First-principles data

S8 Sn2 Ti1 W1 (C2/m) was studied in N12, where its density of states within about 0.4 eV of the Fermi level equals 0.419 states/eV per atom.
Pd2 Pt1 Sn4 (C2/m) was studied in HSE06, where its density of states within about 0.4 eV of the Fermi level equals 0.298 states/eV per atom and its energy of mixing from Pd3Sn4 and Pt3Sn4 in the C2/m structure equals -22.97 meV/atom.
Ag3 Al1 Sn2 Sr6 (C2) (-1% uniaxial strain parallel to [001]) was studied in MS1, where its density of states within about 0.4 eV of the Fermi level equals 0.660 states/eV per atom.
VMo3Cu4Al4 (I4mm) was studied in r²SCAN, where its density of states within about 0.4 eV of the Fermi level equals 0.442 states/eV per atom, its highest zone-centre vibration of the computed cell equals 319.9 cm⁻¹ and its energy of mixing from VCuAl and MoCuAl in the P4/nmm structure equals 1.839 meV/atom.
Within PBEsol, In1 Lu1 Y1 Zn1 (I4̄m2) is found to have a density of states within about 0.4 eV of the Fermi level of 0.655 states/eV per atom, a highest zone-centre vibration of the computed cell of 185.1 cm⁻¹ and an energy of mixing from Y2ZnIn and Lu2ZnIn in the Fm-3m structure of 2.592 meV/atom.
Au1 Cu2 Ni1 Sn8 (I4/mmm) was studied in r²SCAN, where its density of states within about 0.4 eV of the Fermi level equals 0.412 states/eV per atom.
Ga3 Si1 Y6 Zn2 (I4mm) (lattice parameters set to Mg₂Y₆Ga₃Si values) was studied in r²SCAN, where its density of states within about 0.4 eV of the Fermi level equals 0.526 states/eV per atom.
Within PBEsol, Mn1 O4 Zn3 (P4̄3m) is found to have a density of states within about 0.4 eV of the Fermi level of 0.318 states/eV per atom, a spin polarisation near the Fermi level of 96.82 %, a shear modulus (Hill average) of 31.66 GPa, a Young's modulus (Hill average) of 88.32 GPa, a highest zone-centre vibration of the computed cell of 511.9 cm⁻¹ and a largest spin moment on one atom of 3.990 μB.
Se4 Ta1 Zr1 (C2/m) was studied in HSE06+D3(BJ), where its density of states within about 0.4 eV of the Fermi level equals 0.279 states/eV per atom.
Within PBEsol, Ag6 Au1 Cu2 Sn3 (C2/m) is found to have a density of states within about 0.4 eV of the Fermi level of 0.307 states/eV per atom, a shear modulus (Hill average) of 27.29 GPa, a Young's modulus (Hill average) of 75.57 GPa, a highest zone-centre vibration of the computed cell of 173.6 cm⁻¹, a Poisson's ratio (Hill average) of 0.385 and a longitudinal speed of sound in a polycrystal of 3.705 km/s.
Hf1 Mo1 Nb2 (Cmmm) was studied in BEEF-vdW, where its density of states within about 0.4 eV of the Fermi level equals 1.209 states/eV per atom.
Within r2SCAN+SOC, Sn11C (P3m1) is found to have a density of states within about 0.4 eV of the Fermi level of 0.189 states/eV per atom.
Within HSE12, Mo is found to have a density of states within about 0.4 eV of the Fermi level of 0.381 states/eV per atom.
B3 C1 Fe4 Y4 (I4mm) was studied in LDA, where its density of states within about 0.4 eV of the Fermi level equals 0.831 states/eV per atom.
Within r²SCAN, Nb1 Ru6 Si4 W1 (I4/mmm) is found to have a density of states within about 0.4 eV of the Fermi level of 0.464 states/eV per atom, a shear modulus (Hill average) of 123.2 GPa, a Young's modulus (Hill average) of 322.9 GPa, a highest zone-centre vibration of the computed cell of 423.6 cm⁻¹, an energy of mixing from WRu3Si2 and NbRu3Si2 in the P4/mmm structure of -1.132 meV/atom and a Poisson's ratio (Hill average) of 0.310.
Within r2SCAN+rVV10, Ca6 Ni3 Pd1 Rh2 (Immm) is found to have a density of states within about 0.4 eV of the Fermi level of 0.487 states/eV per atom and an energy of mixing from Ca2NiPd and Ca2NiRh in the Fm-3m structure of 2.425 meV/atom.
ordered Ge₀.₂₅Sn₀.₇₅ (Cmme) was studied in r²SCAN, where its density of states within about 0.4 eV of the Fermi level equals 0.127 states/eV per atom and its highest zone-centre vibration of the computed cell equals 232.8 cm⁻¹.
O6 Ta1 V1 W1 (P4₂nm) was studied in HLE17 (remark: not the ground state), where its density of states within about 0.4 eV of the Fermi level equals 0.461 states/eV per atom and its spin polarisation near the Fermi level equals 24.85 %.
As3 Bi1 Ti2 (Fmm2) was studied in r²SCAN, where its density of states within about 0.4 eV of the Fermi level equals 0.294 states/eV per atom and its highest zone-centre vibration of the computed cell equals 316.4 cm⁻¹.
Within r²SCAN, rock-salt ScP (Fm-3m) is found to have a density of states within about 0.4 eV of the Fermi level of 0.105 states/eV per atom, a shear modulus (Hill average) of 69.30 GPa, a Young's modulus (Hill average) of 169.6 GPa, an elastic constant C11 of 226.7 GPa, an elastic constant C12 of 40.27 GPa and an elastic constant C44 of 56.74 GPa.
Li1 Mg3 Sc8 (Cm) was studied in PBEsol, where its density of states within about 0.4 eV of the Fermi level equals 1.297 states/eV per atom, its highest zone-centre vibration of the computed cell equals 315.6 cm⁻¹ and its energy of mixing from Sc2Mg and Sc2Li in the Cmcm structure equals 3.197 meV/atom.
S1 V2 (P4/nmm) was studied in r2SCAN+D3(BJ), where its density of states within about 0.4 eV of the Fermi level equals 0.664 states/eV per atom.
Al2 C4 Mo3 V3 (P3m1) was studied in r²SCAN, where its density of states within about 0.4 eV of the Fermi level equals 0.623 states/eV per atom.
Within LDA, Sn3C2Ge (Cm) is found to have a density of states within about 0.4 eV of the Fermi level of 0.076 states/eV per atom.
Within rVV10, ordered As₀.₅P₀.₅Bi₂ (Cm) is found to have a density of states within about 0.4 eV of the Fermi level of 0.195 states/eV per atom.
Within vdW-DF3-opt2, C6 Hf1 Nb2 Ta3 (P3m1) is found to have a density of states within about 0.4 eV of the Fermi level of 0.314 states/eV per atom.
Within optB88-vdW, Cl5 Cs2 Zn1 (P4/mmm) is found to have a density of states within about 0.4 eV of the Fermi level of 1.125 states/eV per atom and a highest zone-centre vibration of the computed cell of 225.1 cm⁻¹.
Ge8 Pb3 Si5 (R3m) was studied in PBEsol, where its density of states within about 0.4 eV of the Fermi level equals 0.183 states/eV per atom, its shear modulus (Hill average) equals 30.01 GPa, its Young's modulus (Hill average) equals 76.83 GPa, its elastic constant C11 equals 101.2 GPa, its elastic constant C12 equals 38.63 GPa and its elastic constant C13 equals 33.16 GPa.
Ca2Ni4B4ON (Cmmm) was studied in optB88-vdW, where its density of states within about 0.4 eV of the Fermi level equals 0.390 states/eV per atom.
Al3 N2 P1 (P3m1) was studied in optB88-vdW, where its density of states within about 0.4 eV of the Fermi level equals 0.047 states/eV per atom.
Ge4 Ta3 Te4 Zr1 (I4mm) was studied in LDA, where its density of states within about 0.4 eV of the Fermi level equals 0.440 states/eV per atom.
Co4NiPtGa6 (I4/mmm) (at 15 GPa) was studied in MVS, where its density of states within about 0.4 eV of the Fermi level equals 0.389 states/eV per atom.